{"compound": "CuScSnS3", "space_group": "Cmc21", "method": "r²SCAN", "mean Bader atomic volume of copper [Å³]": 12.6, "mean Bader atomic volume of scandium [Å³]": 10.2, "mean Bader atomic volume of tin [Å³]": 23.1, "mean Bader atomic volume of sulfur [Å³]": 25.5}
{"compound": "hexagonal La3Mg3PdAu2", "space_group": "#189", "method": "r²SCAN", "average La Bader charge [e]": 1.36, "average Mg Bader charge [e]": 1.23, "average Pd Bader charge [e]": -3.17, "average Au Bader charge [e]": -2.30}
{"compound": "rhombohedral Rb6IrF12", "space_group": "#148", "method": "r²SCAN", "magnetic moment per atom [μ_B/atom]": 0.16}
{"compound": "monoclinic Mg13Mn", "space_group": "#12", "method": "r²SCAN", "Mn 3d electron count per atom (filled states)": 5.8, "occupied Mn 3d band center relative to the Fermi level [eV]": -3.21}